Calculated properties

| Formula | Case | Functional | Third-order force as a percentage of the second-order force for classical thermal displacements | 4ph percentage of the scattering rate of heat-carrying modes | Percentage of lattice thermal conductivity from wave-like tunnelling |
|---|---|---|---|---|---|
| B20 PtAl | at 300 K | DFT-r2SCAN | 17 | 14 | 1 |